body-centered tetragonal indium(110)/cubic niobium-tin(100) interface by r²SCAN+rVV10 => work of separation 2.53 J/m², shortest distance across 2.84 Å, contact potential 0.406 eV
orthorhombic Si2CN4(100)/chalcopyrite copper indium telluride (110) interface by r²SCAN+rVV10 => work of separation 0.729 J/m², shortest distance across 2.09 Å, interface dipole 0.739 eV
cubic lanthanum hafnate (110)/orthorhombic indium monosulfide (100) interface by r²SCAN+rVV10 => work of separation 1.09 J/m², shortest distance across 2.06 Å, interface dipole -1.91 eV
I4/mmm K2HgO2(001) on F-43m InP(100) by r²SCAN+rVV10 => work of separation 0.534 J/m², shortest distance across 2.07 Å, interface dipole -2.33 eV
Cu3Au(111)/rhombohedral perovskite-type lanthanum aluminate (10−14) by r²SCAN+rVV10 (remark: this method failed a lab check: a work of adhesion's change between two substrates) => work of separation 1.12 J/m², work of adhesion (at most twice the metal's surface energy) 1.12 J/m², contact angle 108 degrees
trigonal lanthanum oxyselenide (0001)/tetragonal barium peroxide (110) interface by r²SCAN+rVV10 => work of separation 0.641 J/m², shortest distance across 2.61 Å, interface dipole 1.33 eV
cubic Ba3SnO(110)/orthorhombic Ti3B4(001) interface by r²SCAN+rVV10 => work of separation 0.964 J/m², shortest distance across 2.70 Å, contact potential -2.13 eV
P6/mmm YSi2(11-20) on R-3m Ge4As2Te7(0001) by r²SCAN+rVV10 (remark: this method failed a lab check: work of separation) => work of separation 0.606 J/m²
indium monoselenide (0001) [P63/mmc]/orthorhombic cesium peroxide (011) interface by r²SCAN+rVV10 => work of separation 0.274 J/m², shortest distance across 3.61 Å, interface dipole 2.45 eV
monoclinic molybdenum dioxide (10-1)/cubic hafnium oxide (110) interface, fit 3 by r²SCAN+rVV10 (remark: this method failed a lab check: work of separation) => work of separation 1.42 J/m²
hexagonal Sc5Si3(0001)/hexagonal rhenium(0001) interface by r²SCAN+rVV10 => work of separation 3.98 J/m², shortest distance across 2.47 Å, contact potential -0.835 eV
cubic lanthanum aluminate (110)/tetragonal tin dioxide (110) interface, fit 2 by r²SCAN+rVV10 => work of separation 1.51 J/m², shortest distance across 1.85 Å, interface dipole -1.74 eV